DFT results

Formula	Symmetry	System	Method	Remark	Result
Sb2 Sc2 Se3 Te3	Cm, No. 8	-	r²SCAN+rVV10	doubtful: it includes the strain energy of another functional's geometry	formation energy per atom -0.86 eV per atom
yuanjiangite (AuSn)	-	Na_Sn, substitution level 1/16	r²SCAN	-	a-axis length 4.348 Å; c-axis length 5.603 Å; average distance from the dopant site to its 6 nearest neighbors 2.975 Å; ΔV/V (per-atom volumes) -0.308 %
ordered In0.2Al0.8P	I-4, No. 82	(100) slab, d_slab = 17.5 Å	HISS	-	computed direct band gap 1.678 eV
Fe7GaAl4	P-3m1	(10-10) surface, 3.5 Å film	HSE06	-	magnetic moment per atom 1.59 μB/atom
Al2 Au8 Mg1	C2/m, No. 12	(001) slab, d_slab = 12.4 Å	WC	doubtful: it includes the strain energy of another functional's geometry	surface energy 1.43 J/m2
monoclinic gallium(III) selenide	-	P_Ga (site 2 of 2), substitution level 1/12	r²SCAN	-	a-axis length 6.818 Å; lattice parameter b 11.78 Å; c-axis length 6.653 Å; average distance from the dopant site to its 4 nearest neighbors 2.509 Å; ΔV/V (per-atom volumes) 1.856 %
Mg2SbPO6	Cmcm	-	r²SCAN	-	formation energy per atom -2.57 eV per atom
Cd1 S2 Se4 Zn5	P1, No. 1	Fe_Zn (site 5 of 5), substitution level 1/10	PET-OMat-S (machine-learned potential)	-	substitutional energy 1.43 eV